Calculated properties

Neutral V_{Pt} (site 6 of 8) in monoclinic Pt8Co3Fe5 in Pm, no. 6 (32-atom supercell, referenced to the pure elements) was studied in SOGGA11 (remark: doubtful: it includes the strain energy of another functional's geometry), where its formation energy equals 1.74 eV.

Neutral Ti_{i} in monoclinic Ti8N3O in C2/m, no. 12 (36-atom supercell, referenced to the pure elements) was studied in PET-OMat-S (machine-learned potential), where its formation energy equals 4.66 eV.

Within BEEF-vdW, neutral V_{Ni} (site 3 of 5) in tetragonal Ni14MnAs in P4/mmm, no. 123 (32-atom supercell, referenced to the pure elements) (remark: doubtful: it includes the strain energy of another functional's geometry) is found to have a formation energy of 1.43 eV.

Within DFT-LDA, neutral V_{In} (site 3 of 3) in monoclinic ordered InAs0.4Sb0.6 in C2/m, no. 12 (30-atom supercell, referenced to the pure elements) (remark: doubtful: it includes the strain energy of another functional's geometry) is found to have a formation energy of 0.83 eV.

Within rVV10, neutral V_{Se} (site 2 of 4) in monoclinic Pt2SnS2Se4 in Cm, no. 8 (36-atom supercell, referenced to the pure elements) is found to have a formation energy of 1.78 eV.

Neutral V_{Si} (next to 2 Si and 8 W) in monoclinic NiW9Si6 in C2, no. 5 (32-atom supercell, referenced to the pure elements) was studied in DFT (PBEsol), where its formation energy equals 1.81 eV.

Neutral V_{Ca} in tetragonal CuPt7Ca2P3 in I-4m2, no. 119 (26-atom supercell, referenced to the pure elements) was studied in PET-OMAD-S (machine-learned potential), where its formation energy equals 3.74 eV.

Within HSE06 hybrid DFT, a neutral Zn vacancy in CaZnSi in P63/mmc (24-atom cell, from the pure elements) (remark: doubtful: it includes the strain energy of another functional's geometry) is found to have a formation energy of 1.76 eV.

Within DFT (PBEsol), neutral V_{Zr} in tetragonal CrTi2Zr2N5 in I4/mmm, no. 139 (50-atom supercell, referenced to the pure elements) is found to have a formation energy of 4.11 eV.

Neutral V_{Cd} (next to 4 Te) in rhombohedral Hg2Cd3SeTe4 in R3m, no. 160 (40-atom supercell, referenced to the pure elements) was studied in rev-vdW-DF2 (remark: doubtful: it includes the strain energy of another functional's geometry), where its formation energy equals 1.93 eV.

Within PET-OMat-S (machine-learned potential), a neutral Sn vacancy (next to 4 Au and 8 Pd) in Pd7Au6Sn3 in P4/mmm (32-atom cell, from the pure elements) is found to have a formation energy of 2.04 eV.

Within PET-OMat-S (machine-learned potential), neutral Sn_{Ge} (site 6 of 6) in monoclinic ordered Sn0.25Ge0.75 in C2/m, no. 12 (32-atom supercell, Sn-rich conditions) is found to have a formation energy of 0.16 eV.

Neutral V_{W} (site 3 of 6) in orthorhombic W14TaZr in Cmmm, no. 65 (32-atom supercell, referenced to the pure elements) was studied in r2SCAN meta-GGA, where its formation energy equals 3.33 eV.

Neutral V_{N} (site 4 of 6) in monoclinic Ga2B5N6As in Cm, no. 8 (42-atom supercell, referenced to the pure elements) was studied in r2SCAN meta-GGA, where its formation energy equals 2.45 eV.

Neutral V_{In} in orthorhombic InBiZnS4 in Imma, no. 74 (28-atom supercell, referenced to the pure elements) was studied in MS-B86bl (remark: doubtful: it includes the strain energy of another functional's geometry), where its formation energy equals 3.86 eV.

Neutral V_{Mg} in orthorhombic AuPt5Mg2 in Pbam, no. 55 (32-atom supercell, referenced to the pure elements) was studied in HSE06 hybrid DFT (remark: doubtful: it includes the strain energy of another functional's geometry), where its formation energy equals 3.68 eV.

Within r2SCAN meta-GGA, neutral Cu_{i} in tetragonal GaCu2Hf2 in P4/mbm, no. 127 (30-atom supercell, referenced to the pure elements) is found to have a formation energy of 0.83 eV.

Within PET-OMat-S (machine-learned potential), a neutral Ag vacancy (site 3 of 3) in Ag6Cu in R-3m (28-atom cell, Ag-rich) is found to have a formation energy of 0.65 eV.

Neutral Vac_{O} (next to 1 Ca and 5 Mg) in tetragonal VMg6CaO8 in P4/mmm, no. 123 (32-atom supercell, referenced to the pure elements) was studied in BLYP (remark: doubtful: it includes the strain energy of another functional's geometry), where its formation energy equals 7.03 eV.

Neutral Au_{i} in tetragonal AuPd4La2Sb3 in P-4m2, no. 115 (30-atom supercell, referenced to the pure elements) was studied in WC (remark: doubtful: it includes the strain energy of another functional's geometry), where its formation energy equals 1.27 eV.

Neutral Te_{Sn} in tetragonal Sn2CdTe3 in I4/mmm, no. 139 (30-atom supercell, referenced to the pure elements) was studied in PET-OMat-S (machine-learned potential), where its formation energy equals 1.00 eV.

Neutral H_{i} in cubic CoK3N6O12 in Fm-3, no. 202 (44-atom supercell, referenced to the pure elements) was studied in DFT-LDA (remark: doubtful: it includes the strain energy of another functional's geometry), where its formation energy equals 0.22 eV.

Within PET-MAD-S 1.6 (machine-learned potential), a neutral Sn-on-Si antisite (site 2 of 4) in SnSi7Ge8 in Amm2 (32-atom cell, from the pure elements) is found to have a formation energy of 0.31 eV.

Within vdW-DF3-opt1, neutral Se_{Mo} (next to 2 S, 2 Se and 2 Te) in triclinic Mo4SSe3Te4 in P1, no. 1 (24-atom supercell, referenced to the pure elements) (remark: doubtful: it includes the strain energy of another functional's geometry) is found to have a formation energy of 4.01 eV.

Within r2SCAN meta-GGA, neutral H_{i} in tetragonal SnGa2La5 in I4/mcm, no. 140 (32-atom supercell, referenced to the pure elements) is found to have a formation energy of -0.84 eV.

Within DFT-LDA, a neutral P vacancy (site 2 of 3) in GaAlPSb in Pm (24-atom cell, from the pure elements) (remark: doubtful: it includes the strain energy of another functional's geometry) is found to have a formation energy of 3.46 eV.

Within MACE-MPA-0 (machine-learned potential), a neutral B vacancy in AlB2-type HfB2 in P6/mmm (24-atom cell, Hf-rich) is found to have a formation energy of 1.10 eV.

Neutral V_{Ge} in tetragonal BaGeP2 in I-42d, no. 122 (32-atom supercell, referenced to the pure elements) was studied in DFT-LDA (remark: doubtful: it includes the strain energy of another functional's geometry), where its formation energy equals 2.79 eV.

Neutral V_{O} (site 5 of 5) in monoclinic Al2Ge2O7 in P21/m, no. 11 (44-atom supercell, referenced to the pure elements) was studied in r2SCAN meta-GGA, where its formation energy equals 4.19 eV.

Within MACE-MPA-0 (machine-learned potential), neutral Se_{i} in triclinic Zn3Cd3S5Se in P1, no. 1 (24-atom supercell, referenced to the pure elements) is found to have a formation energy of 1.49 eV.

Within PET-OMat-S (machine-learned potential), neutral Zr_{Nb} in trigonal NbTiZr4N6 in P3m1, no. 156 (48-atom supercell, referenced to the pure elements) is found to have a formation energy of -1.77 eV.

Within r²SCAN+D3(BJ), neutral V_{O} in cubic antiperovskite AuRb3O (40-atom supercell, referenced to the pure elements) (remark: doubtful) is found to have a formation energy of 2.87 eV.